diamond (carbon), W_C center, +1 charge state with 1 unpaired e⁻ / r2SCAN (remark: rough, as its electronic state depends on the k-points; the force constants are rough) / stretching force constant between W and C (the 4 nearest C) 36.5 eV/Å²